Computed values

Formula & Space group & Case & Theory & Result \\
\hline
TaWS$_2$Se$_2$ & P-6m2, #187 & Nb on the Ta site, 1 of 4 replaced & optB88-vdW & substitutional energy -0.12 eV \\
InGaSSe & - & neutral S vacancy in a sheet, 36-atom cell & GGA-PBEsol & computed maximum gap around the Fermi energy 1.107 eV; computed HOMO-LUMO gap 1.107 eV \\